| crystal | space group | case | functional | remark | result |
|---|---|---|---|---|---|
| In3P2As | Imm2 | point defect Si_As, 11.1% Si | HSE06 | doubtful | total spin magnetic moment of the cell 1 μB |
| ScIn2GaO6 | R3 | point defect Sr_Sc, 1 in 4 | revTPSS | - | total spin magnetic moment of the cell 1 μB; highest spin magnetic moment among all atomic sites 0.083 μB |